{"compound": "Al₃YB₂N₆", "space_group": "P3m1", "method": "PET-MAD-S 1.6 (machine-learned potential)", "remark": "doubtful: it relaxed to a cell whose proportions differ from the given one's by over 8%", "volume per atom [Å³ per atom]": 11.0}
{"compound": "ordered Hf₀.₂₅Zr₀.₂₅Ti₀.₅O₂", "space_group": "Pm", "system": "biaxially strained by +2% in the (001) plane", "method": "PBE", "volume per atom [Å³ per atom]": 12.0}
{"compound": "TaSSe", "space_group": "P6₃mc", "method": "PBE+D3(BJ)", "volume per atom [Å³ per atom]": 20.2}
{"compound": "MgZnNBr", "space_group": "R3m", "system": "at 0.5 GPa", "method": "RPBE+D3", "volume per atom [Å³ per atom]": 15.5}